Calculated properties

Y2TaNbO8 (space group P1) was studied in PBEsol, where its average electron effective mass equals 1.48 m₀.